Al2LaY (#225), neutral B interstitial (B_i), simulation box of 32 atoms by r2SCAN+SOC → electronic DOS in a window of about ±0.4 eV centered on the Fermi energy 0.469 states/eV per atom
CdSiP2 (cadmium silicon phosphide) (#122), Ta incorporated on the Cd sublattice (Ta_Cd), 1 out of 10 by TM → calculated largest eigenvalue gap in the neighborhood of the Fermi level 0.828 eV, calculated energy gap between occupied and unoccupied states 0.103 eV; vs experimental value: undoped CdSiP2 (I-42d): band gap = 2.2 eV
Nb8Pd (#69), (001) surface plane, 13.7 Å thick film by HSE06 hybrid DFT → work function φ 4.59 eV
AuBrCa2O2 (#166), (11-20) surface plane, 5.7 Å thick film by HSE06 hybrid DFT → E_vac − E_VBM 5.02 eV
MgPt2Al (P4/mmm) by r2SCAN meta-GGA → cell length a 2.906 angstrom, c 7.092 angstrom, mass density 12.24 g/cm^3, avg. NN distance rNN 2.660 angstrom, closest atom–atom distance 2.603 angstrom
PtSSe, isolated sheet by r2SCAN meta-GGA (remark: doubtful) → E_vac − E_VBM 6.02 eV
Pb2SSe (P4/nmm), (110) surface, 12.3 Å film by HSE03 (remark: doubtful: it includes the strain energy of another functional's geometry) → surface energy γ 0.12 J/m^2
CdHg3S2SeTe (#38) by PET-MAD-S 1.6 (machine-learned potential) → transverse acoustic velocity vT in polycrystalline form 1.381 km/s, θD from the mean sound velocity 150.7 K